First-principles data

| formula | space group | case | method | remark | result |
|---|---|---|---|---|---|
| orthorhombic NaTaO3 | Pnma | (001) surface, 10.9 Å film | DFT-r2SCAN | - | CBM depth below vacuum 3.21 eV |
| FeGe2TaO6 | Fm-3m | - | RPBE | doubtful | DOS within ~0.4 eV of E$_{F}$ 0.296 states/eV per atom; spin polarization near E$_{F}$ -95.11 % |